Computed values

* an adlayer of RhCp on Rh(211), 1.78 nm² cell: rev-vdW-DF2 (remark: not checked against measurements) E_f per adsorbate at 4.5 nm⁻² (average, referenced to Rh(s), CH4(g) and H2(g)) 4.81 eV
* overlayer of CH on the N-terminated (10-11) surface of ε-TaN, 1.12 nm² surface supercell: rev-vdW-DF2 (remark: not checked against measurements; the surface itself rearranges) adlayer formation energy per adsorbate at 11.6/nm², with gaseous CH4 and H2 as reference states 1.88 eV
* an adlayer of Cp on Ru(10-11), 0.93 nm² cell: rev-vdW-DF2 (remark: not checked against measurements; a forced packing, past saturation) adlayer formation energy per adsorbate at 4.3/nm², with gaseous CH4 and H2 as reference states 4.48 eV
* an adlayer of dmap on Al-terminated θ-CuAl2(001), 1.46 nm² cell, dmap: 1-dimethylamino-2-propoxide: RPBE//rev-vdW-DF2 (remark: not checked against measurements) mean formation energy per adsorbate at 0.7 per nm², referenced to CH4(g), H2O(g), NH3(g) and H2(g) 4.50 eV, mean formation energy per adsorbate at 1.4 per nm², referenced to CH4(g), H2O(g), NH3(g) and H2(g) 4.71 eV, mean formation energy per adsorbate at 2.1 per nm², referenced to CH4(g), H2O(g), NH3(g) and H2(g) 4.97 eV, mean formation energy per adsorbate at 2.7 per nm², referenced to CH4(g), H2O(g), NH3(g) and H2(g) 5.15 eV, mean formation energy per adsorbate at 3.4 per nm², referenced to CH4(g), H2O(g), NH3(g) and H2(g) 5.44 eV, mean formation energy per adsorbate at 4.1 per nm², referenced to CH4(g), H2O(g), NH3(g) and H2(g) 5.60 eV
* adlayer of hfac on Cu(111), 1.41 nm² cell, hfac: hexafluoroacetylacetonate: rev-vdW-DF2 (remark: not checked against measurements; lies above a mixture of thinner and denser layers in rev-vdW-DF2) mean formation energy per adsorbate at 1.4 per nm², referenced to H2O(g), CH4(g), HF(g) and H2(g) 9.27 eV
* adsorbed layer of NH on Si-terminated TaSi2(10-12), 1.53 nm² surface supercell: r2SCAN+rVV10//rev-vdW-DF2 (remark: not checked against measurements) adlayer formation energy per adsorbate at 0.7/nm², with gaseous NH3 and H2 as reference states -1.13 eV
* adsorbed layer of SiH on Si-terminated CoSi2(111), 1.12 nm² surface supercell: optB88-vdW//rev-vdW-DF2 (remark: not checked against measurements) adlayer formation energy per adsorbate at 10.8/nm², with gaseous SiH4 and H2 as reference states -0.37 eV, adlayer formation energy per adsorbate at 13.5/nm², with gaseous SiH4 and H2 as reference states -0.08 eV
* an adlayer of atomic Cl on Co/Si-terminated CoSi(100), 1.17 nm² cell: optB88-vdW//rev-vdW-DF2 (remark: not checked against measurements) E_f per adsorbate at 0.9 nm⁻² (average, referenced to Cl2(g)) -2.04 eV, E_f per adsorbate at 3.4 nm⁻² (average, referenced to Cl2(g)) -2.05 eV, E_f per adsorbate at 5.1 nm⁻² (average, referenced to Cl2(g)) -2.03 eV, E_f per adsorbate at 6.0 nm⁻² (average, referenced to Cl2(g)) -1.92 eV, E_f per adsorbate at 6.8 nm⁻² (average, referenced to Cl2(g)) -1.85 eV